Computed values

Calculations on HfVO4 (I41md) with r²SCAN yield a D(E) averaged from about 0.4 eV below to about 0.4 eV above EF of 0.251 states/eV per atom, a spin polarization around the Fermi energy of 99.95 % and a largest atomic spin magnetic moment of 1.036 Bohr magnetons.
Calculations on Cu1 Ga1 Mg4 (I422) (+2.4% biaxial strain in the (110) plane) with vdW-DF-cx yield a volume per atom of 19.8 Å^3/atom.
With optB88-vdW, we obtain for anatase-type SnO2 (I41/amd) a hole effective mass (harmonic mean over directions) of 4.685 m₀.
With PBEsol, we obtain for Ca2 Co1 Ni3 (C2/m) a volume per atom of 14.7 Å^3/atom.
Calculations on ilmenite cadmium metastannate (R-3) (+1% uniaxial strain along [11-20]) with PBEsol yield a volume per atom of 13.0 Å^3/atom.
In the lab, Ar (solid, Fm-3m) at ambient pressure shows an electron mass of 0.45 m_e (from Wannier series of methyl iodide impurity, impurity absorption spectra). Calculations on fcc argon (at 2 GPa) with rMGGAC yield a CBM effective mass of 0.54 m₀.
Calculations on Fe6 Ga1 Ta1 (P4/mmm) (+3% uniaxial strain along [001], other dimensions held) with r²SCAN yield a D(E) averaged from about 0.2 eV below to about 0.2 eV above EF of 0.567 states/eV per atom, a spin polarization around the Fermi energy of -36.40 % and a largest atomic spin magnetic moment of 2.435 Bohr magnetons.
With HSE06, we obtain for Ge2 Nd1 Pd2 (I4/mmm) a D(E) averaged from about 0.2 eV below to about 0.2 eV above EF of 1.109 states/eV per atom, a spin polarization around the Fermi energy of 54.50 % and a largest atomic spin magnetic moment of 3.491 Bohr magnetons.
With MACE-MPA-0 (machine-learned potential), we obtain for Nb10W (C2/m) a volume per atom of 18.0 Å^3/atom.
With PBEsol, we obtain for Ag1 Cl6 Fr1 K1 La1 (F-43m) a hole effective mass (harmonic mean over directions) of 0.824 m₀ and a median photon energy of the optical transitions of 8.219 eV.
With r2SCAN+rVV10, we obtain for Ge4SiC5 (R3m) a volume per atom of 12.6 Å^3/atom.
With r²SCAN, we obtain for Ba3V2O7 (I4/mmm) (spins ferromagnetic) a unit-cell parameter a of 3.964 Å, a unit-cell parameter c of 21.07 Å, a density ρ of 6.280 g/cm³ and a mean nearest-neighbor separation of 2.152 Å.
With r2SCAN+D3(BJ), we obtain for C₂₀H₂₈S₄ (P-1) (remark: doubtful: the cell isn't fully relaxed) a formation energy from the elements of -0.11 eV atom⁻¹.
With HSE06, we obtain for In1 Rb1 Te1 (Cmcm) (remark: doubtful: it includes the strain energy of another functional's geometry) a formation energy from the elements of -0.77 eV atom⁻¹.
Calculations on Bi1 Sc1 Zn1 (P4/nmm) with WC yield a calculated band gap Eg of 0.00 eV.
With MS2, we obtain for ordered Mg₀.₂Hg₀.₈S₀.₈Te₀.₂ (I-4m2) (remark: doubtful: it includes the strain energy of another functional's geometry) a formation energy from the elements of -0.39 eV atom⁻¹.
Calculations on Fe1 Ga3 Ge2 Sc3 (P-62m) (+2% biaxial strain in the (10-10) plane) with TASK yield a D(E) averaged from about 0.2 eV below to about 0.2 eV above EF of 0.162 states/eV per atom.
With PBEsol, we obtain for Al2 B2 Co3 (Cmmm) a compression modulus of 204 GPa.
As measured, LiLuF4 (I41/a) has a band gap of 10.4 eV (scheelite, single crystal). Calculations on tetragonal lithium lutetium fluoride with HSE06 yield a calculated band gap Eg of 10.06 eV.
With HSE06, we obtain for In2Al4As5Sb (P3m1) (+1% biaxial strain in the (0001) plane) an ε⊥ (normal to the (0001) plane) of -0.457 %.
Calculations on Cu1 Li2 S2 Se2 Ta1 (Fmm2) with GW (G₀W₀@HSE06) yield a calculated Eg (direct) of 2.702 eV.
Calculations on Tm4Fe4Ge7 (Fmm2) with PBE yield a volume per atom of 16.8 Å^3/atom.
With PBEsol, we obtain for ordered Mg₀.₅Zn₀.₅LaAl (Immm) a lowest ω_opt(Γ) (< 0 if imaginary) of 73.52 1/cm.
Calculations on Mg1 Pb1 S1 Se1 (R3m) (at 4 GPa) with r²SCAN yield a volume per atom of 22.1 Å^3/atom.